Computed values

formula & case & theory & remark & potential energy change ΔV at 13.77 fs along the trajectory [eV] & potential energy change ΔV at 25.37 fs along the trajectory [eV] & potential energy change ΔV at 39.99 fs along the trajectory [eV] & potential energy change ΔV at 57.12 fs along the trajectory [eV] & potential energy change ΔV at 76.79 fs along the trajectory [eV] & potential energy change ΔV at 96.63 fs along the trajectory [eV] \\
\hline
rearranged form of amorphous HfO2 with F, then modified (O replaced by 2 F: 1.7 per nm²) & recoil ejection of HfF from the surface, kick along the outward normal to the group HfF as a whole, which has 5 Hf-O and 2 Hf-F bonds to the surface and whose Hf lies 3.35 Å below the highest atom, 1.19 nm² cell at 0 K, one trajectory after a recoil of 18.64 eV & r2SCAN molecular dynamics & may be off, as the trajectory didn't conserve energy well; a learned potential made the glass & 1.99 & 4.01 & 5.59 & 6.48 & 8.17 & 9.58 \\